Tm5Pb3Ge in C2/m | DFT-r2SCAN | logarithmic mean energy of the phonons that couple in r2SCAN 9.4 meV | product of λ and the phonons' mean square energy 39 meV²
Nb$_{6}$PbTe in P4/nmm | DFT-r2SCAN | logarithmic mean energy of the phonons that couple in r2SCAN 13.7 meV | London penetration depth without defects in r2SCAN 102 nm | coherence length without defects in r2SCAN 57 nm | spread of the superconducting gap over the Fermi surface in r2SCAN 77 % | product of λ and the phonons' mean square energy in r2SCAN 200 meV²